DFT results

crystal  system  theory  remark  enthalpy at 298 K relative to the separated reactants [kJ/mol]
pre-reaction complex of the gas-phase protolysis MoO2Br2 + HCOOH → MoO2(HCOO)Br + HBr  in the singlet electronic state  PW6B95-D3(BJ)//ωB97X-D3(BJ)  not checked against measurements  -42.6
intermediate in the insertion reaction Al(CH3)2Cl + SiH2 → Al(SiH2Cl)(CH3)2 in the gas phase  singlet, both breaking and forming bonds present  PBE0-D3(BJ)//ωB97X-D3(BJ)  not checked against measurements  -163.6
post-reaction complex in the gas-phase reaction of Si(OCH3)3(CH2CH2CH3) with HOSiH2OSiH2OH to give Si(OCH3)2(CH2CH2CH3)(OSiH2OSiH2OH) and CH3OH  singlet; path: proton relay through the neighboring OH; second reactant: a molecular model of a pair of neighbouring silanols; surface modeled: silica  PW6B95-D3(BJ)//ωB97X-D3(BJ)  not checked against measurements  -78.1
reactant complex of the gas-phase abstraction Ru(chd)(CO)3 + CH3 → Ru(cyclo[CH2CHCHCHCHCH])(CO)3 + CH4  doublet; chd: 1,3-cyclohexadiene  PW6B95-D3(BJ)//ωB97X-D3(BJ)  not checked against measurements  -4.0